rev-vdW-DF2//r2SCAN+rVV10 predicts that the ligand transfer F* + HI → I* + HF, which hands I to a top Si atom (originally bonded to 3 O and 1 F) on amorphous SiO2 with 4.1 F per nm² (1.45 nm² cell) (remark: not checked against measurements; one patch of a glass that a learned potential made; the surface is metastable, as it has a lower form) has an E_ads before reaction (negative = bound) of -0.21 eV, an energy change of reaction, separated reactants to products after desorption of 0.74 eV, a reaction energy to the adsorbed products, referenced to the separated reactants, excluding desorption of 0.59 eV and an E_des(product) of 0.15 eV.